Calculated properties

| compound | symmetry | system | functional | remark | result |
|---|---|---|---|---|---|
| amorphous InGaZnO4 of low density (5.53 g/cm³) | - | O atom (neighbours Ga at 1.87 Å (which has 4 O), In at 2.15 Å (5 O), In at 2.19 Å (5 O); 2.86 Å from the defect) at an O vacancy (charge 0; the missing O was bonded to 3 In; nearest metals In at 1.8 Å, In at 2.3 Å, In at 2.3 Å, Ga at 3.6 Å and Zn at 3.6 Å) | LAK ΔSCF on r²SCAN geometries | not checked against measurements; a learned potential made the glass | O 1s XPS binding energy shift vs. the mean over O atoms in the defect-free film -0.56 eV |
| Ru(0001), with a quarter layer of O in hcp hollows (2×2) | - | O atom (bonded to C) of intact adsorbed CO2, coverage 0.99 per nm² | r²SCAN ΔSCF on r²SCAN+rVV10 geometries | not checked against measurements | O 1s core-electron binding energy shift (ΔCEBE) relative to O bound to C in an isolated CO2 molecule once the adsorbate-free substrate's work function is added -2.04 eV; initial-state term of ΔEB(O 1s) relative to O attached to C in CO2 gas, after adding the work function Φ of the adsorbate-free surface 0.99 eV; final-state relaxation contribution to the O 1s chemical shift from oxygen bonded to carbon in the free CO2 molecule, vacuum-referenced by adding the adsorbate-free surface's work function -3.03 eV |
| amorphous InGaZnO_x (In/Ga/Zn molar ratio 3/1/2) | - | O atom (neighbours Ga at 1.87 Å (which has 4 O), In at 2.17 Å (5 O), In at 2.17 Å (5 O); 2.91 Å from the defect) at an O vacancy (charge +2; the missing O was bonded to 1 In, 1 Ga and 2 Zn; nearest metals Zn at 2.3 Å, In at 2.7 Å, Zn at 2.7 Å, Ga at 2.9 Å and Ga at 3.3 Å) | r²SCAN ΔSCF | not checked against measurements; a learned potential made the glass; without the cell's charged background, about 0.2 eV higher per unit of positive charge | O 1s XPS binding energy shift vs. the mean over O atoms in the defect-free film 0.25 eV |
| α-quartz SiO2 | P3221 | P on Si's site next to a vacancy of O, charge +1, atom: O with 1 P at 1.56 Å and 1 Si at 1.69 Å, 1.6 Å from the defect | r²SCAN ΔSCF | such values missed their lab check | ΔBE(O 1s) vs. defect-free bulk 1.96 eV; initial-state O 1s binding-energy shift with respect to the pristine crystal 2.27 eV; final-state relaxation contribution to the O 1s BE shift from the perfect-lattice value -0.31 eV |
| 4H-SiC with a nitrided SiO2 dielectric on its polar faces | - | O atom (bonded to 1 H at 1.03 Å and 1 Si at 1.58 Å with an angle of 126°; bonded to the added H; 1.5 Å into the amorphous SiO2 from the interface at the C face (000-1) of 4H-SiC) at interstitial H (charge -1; 0.7 Å into the amorphous SiO2 from the interface at the C face (000-1) of 4H-SiC) in a stack | r²SCAN ΔSCF on HSE06 geometries | atoms' shifts narrowly missed their lab check; one small model of the interface; the H stays a proton, with its electrons on the stack's own atoms | O 1s core-level shift relative to the same atom in the defect-free structure -1.69 eV |
| monoclinic HfO2 | - | In atom occupying a Hf lattice site neighboring H at an interstitial site, charge 0, atom: O with 2 Hf at 2.01 to 2.03 Å and 1 In at 2.23 Å, 2.2 Å from the defect | r²SCAN ΔSCF | such values missed their lab check | O 1s BE shift referenced to the same crystallographic site in the pristine host -0.33 eV; O 1s binding energy minus its site-averaged value in the defect-free lattice -0.58 eV; initial-state component of the oxygen 1s XPS chemical shift, referenced to the same crystallographic site in the defect-free host -0.26 eV; final-state term of the O 1s CLS (referenced to the equivalent site in the defect-free bulk) -0.07 eV |
| SiO2/Si0.75Ge0.25(001) stack with the Si0.75Ge0.25 coherently strained to silicon | - | O atom (bonded to 2 Si at 1.64 to 1.65 Å with an angle of 141°; 0.3 Å into the Si0.75Ge0.25 from the interface) in a stack | PBEsol ΔSCF on HSE06 geometries | atoms' shifts narrowly missed their lab check; one small model of the interface; the alloy is an ordered stand-in; includes this model's interface dipole | O 1s BE shift (reference: mean peak position inside the amorphous SiO2 film) -1.33 eV; O 1s binding-energy shift in the initial-state approximation, referenced to the mean line inside the amorphous SiO2 layer 0.06 eV; final-state contribution to the O 1s core-level shift relative to the mean line inside the amorphous SiO2 -1.39 eV |
| monoclinic ZrO2(010) between TiN(001) electrodes with 5.5 more O per nm² | - | added O atom (bonded to 5 Ti at 2.05 to 2.24 Å; 2.4 Å into the electrode from the electrode's outer plane) at interstitial O (2.4 Å into the electrode from the electrode's outer plane) in a stack | r²SCAN ΔSCF | atoms' shifts narrowly missed their lab check; one small model of the interface; includes a wider rearrangement of the stack; atoms move off their sites; the shift's zero is unsure by a few tenths of an eV; includes this model's interface dipole | O 1s binding energy shift referenced to the average in defect-free monoclinic ZrO2(010) at 3–5.5 Å from the metal 0.20 eV |
| all-amorphous Al2O3-on-InGaZnO4 stack | - | O atom (bonded to 3 Al at 1.76 to 1.89 Å; 2.7 Å from the defect's centre; 2.4 Å into the amorphous Al2O3 from the interface) at an O vacancy (charge +2; 2.0 Å into the amorphous Al2O3 from the interface) in a stack | r²SCAN ΔSCF on HSE06 geometries | atoms' shifts narrowly missed their lab check; one small model of the interface; includes a wider rearrangement of the stack | O 1s core-level shift relative to the same atom in the defect-free structure 0.11 eV |
| amorphous InGaZnO_x (In/Ga/Zn molar ratio 2/1/3) | - | O atom (neighbours Zn at 1.94 Å (which has 4 O), In at 2.15 Å (5 O), Zn at 2.16 Å (5 O), In at 2.24 Å (5 O); 3.34 Å from the defect) at an O vacancy holding one H (charge +1; as H on metal; the missing O was bonded to 1 In and 2 Zn; nearest metals Zn at 2.0 Å, Zn at 2.2 Å, In at 2.5 Å, Zn at 3.0 Å and In at 3.1 Å) | r²SCAN ΔSCF | not checked against measurements; a learned potential made the glass; without the cell's charged background, about 0.2 eV higher per unit of positive charge | O 1s XPS binding energy shift vs. the mean over O atoms in the defect-free film -0.32 eV |
| hydroxylated anatase TiO2(001), with 4.7 terminal OH per nm² | - | O atom (in C9H21O6Ti; bonded to C and Ti; accepting an H bond from O; one of 3 alike) of the adsorbed product of the step O-Ti(OiPr)3* + O3 → O-Ti(OiPr)2(OCMe2-OOOH)* (earlier: Ti(OiPr)4 binds at O-H and loses OiPr as iPrOH), coverage 0.78 per nm² | r²SCAN ΔSCF on r²SCAN+rVV10 geometries | not checked against measurements; the real surface's full reconstruction is left out; the product may have lower forms | core-level O 1s binding-energy shift (relative to O bonded to C and Ti in gaseous Ti(OiPr)4) -0.29 eV; initial-state part of the O 1s shift (relative to O bonded to C and Ti in gaseous Ti(OiPr)4) 0.79 eV; final-state (screening) part of the O 1s shift (relative to O bonded to C and Ti in gaseous Ti(OiPr)4) -1.08 eV |
| HfO2 on Si(001) | - | O atom (bonded to 3 Hf at 2.09 to 2.12 Å; 3.2 Å from the defect's centre; 2.4 Å into the amorphous HfO2 from the interface) at a Si dangling bond (backed by three Si) with added Cl (charge 0; 0.3 Å into the amorphous HfO2 from the interface) in a stack | PBEsol ΔSCF on HSE06 geometries | atoms' shifts narrowly missed their lab check; one small model of the interface | O 1s core-level shift with respect to the mean binding energy in the interior of a-HfO2 without the defect -0.17 eV; O 1s initial-state shift with respect to the average binding energy in the interior of the amorphous HfO2 without the defect -0.06 eV; core-hole relaxation contribution to the O 1s chemical shift vs. the defect-free a-HfO2 interior average -0.11 eV |
| amorphous Al2O3 with 7.2 OH per nm² | - | O atom (in C2H4O; bonded to C, and to 2 Al of the surface) of reacted MeCHO (bonded to the surface, from which H2O came loose), coverage 0.90 per nm² | HSE06 ΔSCF on r²SCAN+rVV10 geometries | not checked against measurements; one small patch, and a learned potential made the glass; the surface is metastable, as it has a lower form; other products may be lower | core-level O 1s binding-energy shift (relative to O bonded to C in gaseous MeCHO) -1.52 eV |
| amorphous InGaZnO_x (In/Ga/Zn molar ratio 3/1/1) | - | O atom (neighbours Ga at 1.88 Å (which has 4 O), Zn at 2.04 Å (3 O), In at 2.12 Å (5 O), Zn at 2.15 Å (5 O); 2.56 Å from the defect) at an O vacancy (charge 0; the missing O was bonded to 2 In and 2 Zn; nearest metals In at 1.8 Å, Zn at 2.0 Å, Zn at 2.1 Å, In at 2.4 Å and Zn at 3.2 Å) | HSE06 ΔSCF on r²SCAN geometries | not checked against measurements; a learned potential made the glass | O 1s XPS binding energy shift vs. the mean over O atoms in the defect-free film 0.61 eV |
| Hf0.5Zr0.5O2/SiO2 on a (001)-oriented silicon substrate | - | O atom (bonded to 2 Si at 1.61 to 1.64 Å with an angle of 147°; 2.6 Å into the amorphous SiO2 from the Si/SiO2 interface at the channel's lower face) in a stack | r²SCAN ΔSCF on HSE06 geometries | atoms' shifts narrowly missed their lab check; one small model of the interface | O 1s BE shift (vs. mean line inside the a-SiO2 on top of the channel) -0.02 eV |
| (1-100) GaN capped with SiO2 | - | O atom (bonded to 2 Si at 1.59 to 1.60 Å with an angle of 148°; 5.6 Å into the amorphous SiO2 from the interface) in a stack | HSE06 ΔSCF | atoms' shifts narrowly missed their lab check; one small model of the interface | O 1s BE shift (reference: mean peak position inside the amorphous SiO2 film) 0.05 eV |